Calculated properties

Ni(Me-amd)2 adsorbed on Ni-terminated δ-Ni2Si(100) (axes b < a < c), Me-amd: N,N'-dimethylacetamidinate by RPBE//rev-vdW-DF2 (remark: the same calculation in rev-vdW-DF2 missed its lab check) → adsorption energy (negative if bound) -1.92 eV, formation energy (against Ni(s), CH4(g), NH3(g) and H2(g)) 10.18 eV
amorphous InGaZnO4, O atom (neighbours Zn at 1.91 Å (which has 4 O), Zn at 1.96 Å (5 O), Zn at 1.99 Å (5 O), Zn at 2.07 Å (4 O)), defect-free, quenched sample 6, 1 eV broadening, energy scale calibrated to ZnO's measured peak by LAK with a full core hole on r2SCAN geometries (remark: such values missed their lab check; a learned potential made the glass) → onset of the O K-edge absorption (where the cross-section reaches 0.25 Mb) 531.89 eV, centroid of the O K-edge absorption (over 528 to 548 eV) 538.63 eV, peak energy of the O K-edge absorption (1st of 3 peaks) 535.1 eV, peak energy of the O K-edge absorption (2nd of 3 peaks) 540.2 eV, peak energy of the O K-edge absorption (3rd of 3 peaks) 542.3 eV